Calculated properties

At the r2SCAN meta-GGA level, ILaO9V2 [Pbcm, #57] shows a principal component of the electric field gradient at the lanthanum site of 3.98 ×10²¹ V/m², a η_Q(La) of 0.16, a La quadrupolar coupling magnitude of 19.8 MHz, a highest zero-field quadrupole resonance frequency of the La nuclei of 4.24 MHz, a principal component of the electric field gradient at the iodine site of -53.6 ×10²¹ V/m² and a η_Q(I) of 0.10.
According to r2SCAN+U+rVV10, Br3Cu2F [C2/m, #12] has a largest local spin moment inside an integration sphere of 0.61 Bohr magnetons.
At the r2SCAN meta-GGA level, Mg3Ni4Sn2 [P-3m1, #164] shows a L* value of 74, a CIELAB a* of 0.00, a CIELAB b* of 2 and a colour coordinate C* (CIELAB) of 2.
According to r2SCAN+rVV10, NaCHN4·H2O [Pmma, #51] has an electron effective mass along a of 1.6 m0, an electron effective mass along the c axis of 2.1 m0 and an electron mass parallel to the b-axis of 9.2 m0.
At the r2SCAN with spin–orbit coupling level, LaRhTe [F-43m, #216] shows a spin-orbit splitting energy Δ_0 of the valence band of 0.18 eV, a spin splitting ΔE_VB of 0.00 meV and a conduction-electron spin splitting of 0.00 meV.
According to r2SCAN meta-GGA, Al3Pd12Ti [P4/mmm, #123] has a number of electrons in occupied 3d states per Ti atom of 2.7, an occupied Ti 3d band center relative to the Fermi level of -2.45 eV, a number of electrons in occupied 4d states per Pd atom of 9.3, an occupied Pd 4d band center relative to the Fermi level of -2.90 eV, a number of electrons in occupied 3p states per Al atom of 1.9 and an occupied Al 3p band center relative to the Fermi level of -3.89 eV.
At the r2SCAN meta-GGA level, Y5Ga2 [C2/c] shows a plasma energy of 1.15 eV, a root-mean-square Fermi velocity of 1.87 ×10⁵ m/s, a resistivity–mean free path product (ρλ) of 73.7 ×10⁻¹⁶ Ω m², a lowest Drude plasma frequency of 0.97 eV, a plasma frequency along the direction where it is highest of 1.34 eV and a ρ_0λ along the best axis of 54.6 ×10⁻¹⁶ Ω m².
According to r2SCAN meta-GGA, GeNNi2Sr [Cmcm, #63] has an electronic DOS at the Fermi energy of 0.48 per eV per atom.
At the r2SCAN shifted to the HSE06 gap level, Ba2F8Zn [C2/m, #12] shows a long-wavelength index of refraction of 1.88, an ε_∞ of 3.55, a n(589 nm) of 3.32, a long-wavelength Δn of 0.528, a birefringence value (Δn) at λ = 589 nm of 3.007 and a direct-transition absorption onset at α = 1 × 10⁴ cm⁻¹ of 1.99 eV.
According to r2SCAN+U, BiCoO6Rh [P312, #149] has a width of the hyperbolic frequency range of 0.00 eV and an average interband dielectric loss factor ε″ over the 800–2500 nm band of 19.
According to r2SCAN meta-GGA, Ca8Ga2Ge [C2/m] has a (ρλ)_max (worst transport axis) of 57.4 ×10⁻¹⁶ Ω m² and a spin polarisation of the current of 71 %.
At the r2SCAN+rVV10 level, Cr4GeTe8 [F-43m, #216] shows an average Cr Bader charge of 0.98 e, an average Ge Bader charge of 0.40 e and an average Te Bader charge of -0.54 e.
According to r2SCAN meta-GGA, F6HHgNa2 [Pnnm, #58] has a number of electrons in occupied 5d states per Hg atom of 9.5, an occupied Hg 5d band center relative to the valence band maximum of -5.30 eV, a number of electrons in occupied 1s states per H atom of 0.3, an occupied H 1s band center relative to the valence band maximum of -5.80 eV, a number of electrons in occupied 2p states per F atom of 5.7 and an occupied F 2p band center relative to the valence band maximum of -2.19 eV.
According to r2SCAN+U, Mn2O8PbSn [Cmmm, #65] has a number of electrons in occupied 6s states per Pb atom of 0.8, an occupied Pb 6s band center relative to the valence band maximum of -7.53 eV, a number of electrons in occupied 6p states per Pb atom of 0.8, an occupied Pb 6p band center relative to the valence band maximum of -4.03 eV, a number of electrons in occupied 3d states per Mn atom of 4.7 and an occupied Mn 3d band center relative to the valence band maximum of -4.10 eV.
At the r2SCAN meta-GGA level, RbAs2F7 [P1] shows an energy above the convex hull of 20 meV/atom, a cohesive energy (E_coh) of 3.71 eV/atom and a D_calc of 3.37 g/cm^3.
According to r2SCAN+rVV10, C14H6CrO6S [P-1, #2] has an average volume of chromium atoms by Bader partitioning of 8.2 Å^3, an average volume of hydrogen atoms by Bader partitioning of 6.5 Å^3, an average volume of carbon atoms by Bader partitioning of 10.3 Å^3, an average volume of oxygen atoms by Bader partitioning of 18.4 Å^3 and an average volume of sulfur atoms by Bader partitioning of 27.3 Å^3.
At the r2SCAN meta-GGA level, In2Pt3Si [Cmcm, #63] shows a 450 nm reflectance of 51 %, a 550 nm reflectance of 56 %, a 633 nm reflectance of 55 % and a 650 nm reflectance of 55 %.
According to r2SCAN+U, CaCl8Li2Np [P-1, #2] has a number of electrons in occupied 6d states per Np atom of 2.1, a number of electrons in occupied 5f states per Np atom of 3.8, an occupied Np 5f band center relative to the valence band maximum of -0.81 eV, a number of electrons in occupied 3p states per Cl atom of 5.5 and an occupied Cl 3p band center relative to the valence band maximum of -1.43 eV.
According to r2SCAN meta-GGA, Au3GaAl [Pmmn] has an ε″ (interband, 3 eV) of 11 and an ε″ (interband, 5 eV) of 4.5.
At the HSE06 hybrid DFT level, O5ScTi2 [Cc, #9] shows a computed minimum direct band gap of 1.54 eV.
At the r2SCAN meta-GGA level, AsGaNi6 [P4/mmm, #123] shows an unscreened Drude plasma frequency ħω_p of 2.19 eV, a minimum unscreened plasma energy over polarizations of 2.02 eV, a lowest plasmon energy ħω_pl of 18.61 eV, a Q_LSP (−ε′/ε″) at 633 nm of 0.62, a solar absorptance at zero transmittance of 34 % and a visible light transmission (VLT) through a 10 nm film of 20 %.
According to r2SCAN meta-GGA, Ga5PdY3 [P-62m, #189] has an average interband dielectric loss factor ε″ over the 800–2500 nm band of 24.
According to r2SCAN+U, vanadium(III) oxyfluoride [P21/c, #14] has a m_e* (6° from [001]) of 6.1 m0, an electron mass parallel to the b-axis of 7.5 m0 and an electron mass in a direction 6° away from the perpendicular to the b–c plane of 42 m0.
According to r2SCAN meta-GGA, NbO6RbW [Imma, #74] has a ΔE(VB1–VB2) of 0.00 eV.